A Cl atom (bonded to 2 Ti of the surface) of reacted HCl (split into Cl (on Ti) and H (on Si and Ti)) on pristine C54 TiSi2(001) (surface coverage 0.64 nm⁻²) was studied in r2SCAN+rVV10 (remark: the thin slab distorts; the surface is metastable, as it has a lower form; includes a rearrangement of the slab; other products may be lower), where its shortest bond length Cl-Ti (to the surface) equals 2.49 Å, its longest bond length Cl-Ti (to the surface) equals 2.56 Å and its height above the adsorbate-free surface's top heavy atom equals 2.0 Å.